formula; system; functional; remark; result
reaction Ru(CH2CHCHCH2)(PhEt)* → Ru(PhEt)* + CH2CHCHCH2* on Ru(0001) precovered with 7.5 NH per nm²; 1.59 nm² cell, PhEt: ethylbenzene; RPBE//rev-vdW-DF2; "an adsorbate's ring lies on the surface, and has nearly left its metal; the layer has a lower arrangement that the search missed; the barrier may be far too high, as the path may not begin at the reactant's lowest pose; a lower path may have been missed; only an estimate, as no saddle converged; the reactant is unbound in this method, so this means little"; activation barrier from the adsorbed reactant 1.24 eV
the reaction CC(O)CO* → CCO* + CO* on Ir(100); -; r2SCAN+rVV10//rev-vdW-DF2; the same calculation in rev-vdW-DF2 missed its lab check; activation barrier from the adsorbed reactant 0.16 eV
dissociation of adsorbed AlCl3 into adsorbed AlCl2 and adsorbed Cl on the Al-terminated (100) surface of RuAl precovered with 5.6 Cl per nm²; A = 1.07 nm²; rev-vdW-DF2; "this method missed its lab check on clean surfaces' barriers; the saddle has no imaginary mode on a rigid slab; the search may have missed a lower arrangement of the layer"; activation barrier from the adsorbed reactant 0.56 eV
surface reaction Mo(cyclo[C(CH2CH2)CHCHCHCH])_ads → Mo_ads + cyclo[C(CH2CH2)CHCHCHCH]_ads on Mo(110); -; rev-vdW-DF2; "this method missed its lab check; an adsorbate's ring lies on the surface, and has nearly left its metal; the barrier may be far too high, as the path may not begin at the reactant's lowest pose"; activation barrier from the adsorbed reactant 0.52 eV
the reaction Al(CH3)3* → Al(CH3)2* + CH3* on Rh(100); -; rev-vdW-DF2; "this method missed its lab check; it probably has a faster way to split"; "activation barrier from the adsorbed reactant 0.03 eV; energy of the transition state relative to the gas-phase reactant -2.30 eV"
splitting of chemisorbed CH3CHCHC into adsorbed CH2CHCHC and a hydrogen adatom on Al-terminated Ni2Al3(10-11); -; optB88-vdW//rev-vdW-DF2; the same calculation in rev-vdW-DF2 missed its lab check; activation barrier from the adsorbed reactant 1.05 eV
elementary step CH3NC(CH2)N* → CH2CN* + CH3N* over Al/Cu-terminated η2-CuAl(001) with lattice axes ordered b < c < a; -; rev-vdW-DF2; "this method missed its lab check; the barrier may be too low, as DFT didn't follow the whole path"; activation barrier from the adsorbed reactant 1.54 eV
the reaction SiH3SiH* → SiH3* + SiH* on Co/Si-terminated CoSi2(110); -; rev-vdW-DF2; "this method missed its lab check; the barrier may be far too high, as the path may not begin at the reactant's lowest pose"; activation barrier from the adsorbed reactant 1.02 eV